Computed values

formula; case; theory; remark; result
reaction Ru(CH2CHCHCH2)(PhEt)* → Ru(CH2CHCHCH)(PhEt)* + H* on Ru(0001) precovered with 7.5 H per nm²; 1.59 nm² cell, PhEt: ethylbenzene; harmonic transition-state theory on optB88-vdW//rev-vdW-DF2; "the same calculation in rev-vdW-DF2 missed its lab check on clean surfaces' barriers; the barrier may be far too high, as the path may not begin at the reactant's lowest pose; may be too fast, as any rise to the separated fragments isn't counted"; "log10 k_f(200 °C) in s⁻¹ 5.0; log10 k_f(300 °C) in s⁻¹ 6.3; log10 k_f(400 °C) in s⁻¹ 7.3; log10 of the reactive sticking coefficient at 300 °C, neglecting site blocking by the layer 0.0"
the reaction MoH2Cp2* + H* → MoH2(Cp)* + CpH* on Mo(110) precovered with 4.6 H per nm²; 1.75 nm² cell; harmonic transition-state theory on r2SCAN+rVV10//rev-vdW-DF2; "the same calculation in rev-vdW-DF2 missed its lab check on clean surfaces' barriers; the barrier may be too low, as DFT didn't follow the whole path; DFT didn't follow the whole path; may be too fast, as any rise to the separated fragments isn't counted"; "log10 of the forward rate constant in site⁻¹ s⁻¹ at 200 °C and unit coverages -1.5; log10 of the forward rate constant in site⁻¹ s⁻¹ at 300 °C and unit coverages 1.0; log10 of the forward rate constant in site⁻¹ s⁻¹ at 400 °C and unit coverages 2.8"